With DFT (PBEsol), we obtain for Ag₂NiSn (Fm-3m) a density of states within about 0.2 eV of the Fermi level of 0.504 states/eV per atom and a mean Fermi velocity of 6.466 10⁵ m/s.
Calculations on Cs₂VFeF₈ (P2/c) with r2SCAN meta-GGA yield a magnetic moment of 0.25 μB per atom.